Calculated properties

r2SCAN+D3(BJ) run on C4H3N3 (Pc, No. 7), external pressure of 3 GPa finished: calculated energy gap = 4.4 eV
evGW0@PBEsol run on phosphorus trifluoride (Ama2, No. 40) finished: calculated energy gap = 10.4 eV
PBE0 run on Mg2NaAlSe4 (I-42m, No. 121) finished: calculated energy gap = 4.2 eV
DFT-PBEsol run on La2Cu2Cd (Immm) finished: calculated energy gap = 0.0 eV
PBEsol+DMFT run on Ta3CrAl2C2 (P3m1, No. 156), +3% biaxial strain parallel to (0001) finished: calculated energy gap = 0.0 eV
BLYP run on D019 MoIr3, -1% biaxial strain parallel to (0001) finished: calculated energy gap = 0.0 eV
DFT-HSE06 run on In3VO7 (R3m, No. 160), +1% biaxial strain parallel to (0001) finished: calculated energy gap = 4.2 eV
DFT-r2SCAN run on InGa5AsSb5 (P3m1), on the lattice of InAl5AsSb5 (remark: doubtful: the gap is so narrow that the bands may be crossed or inverted) finished: calculated energy gap = 0.1 eV